ScMgCCl [P63mc], (0001) surface | r2SCAN meta-GGA (remark: may be polar) | surface formation energy 0.70 J/m2
iron nickel boride (FeNiB) [Pnma, no. 62] | r2SCAN meta-GGA | shear modulus of elasticity 129 GPa | modulus of elasticity 329 GPa
palladium hafnium oxide (Pd2HfO5) [P2/m, no. 10] | r2SCAN meta-GGA | ρ_calc 8.30 g cm⁻³ | energy relative to competing phases 100 meV per atom
rubidium mercury phosphide (Rb2HgP) [R-3m, no. 166], (10-11) slab | r2SCAN+rVV10 | ionization potential (IP) 2.54 eV
lanthanum hafnium oxide (La2HfO5) [C2/c, no. 15], (111) slab | r2SCAN meta-GGA | surface formation energy 1.20 J/m2
ZnMn3Te4 [I-42m] | r2SCAN+rVV10 | K_0 45 GPa
Be4P2S [P4_2/nmc, no. 137] | r2SCAN+rVV10 | volume per atom 13.5 Å³/atom
lanthanum chromium niobium oxide (LaCrNbO7) [P-1, no. 2], no spin | r2SCAN+rVV10 | heat of formation -2.80 eV atom⁻¹